Calculated properties

With HSE06 on r2SCAN geometries, we obtain for an O atom (bonded to 1 In and 3 Ga; to 1 In and 2 Ga without the defect; 3.44 Å from the defect) at an O vacancy holding one H (charge -1; as H on metal; the missing O was bonded to 1 In, 1 Ga and 2 Zn; nearest metals Ga at 2.0 Å, In at 2.1 Å, Zn at 2.3 Å, Zn at 2.4 Å and In at 3.6 Å) in amorphous form of InGaZnO₄ (remark: such values missed their lab check; a learned potential made the glass; it may ionize in a larger cell; metals trap two of the electrons, and in HSE06 such forms are almost never as stable as charge +1) a ¹⁷O C_Q of -2.10 MHz.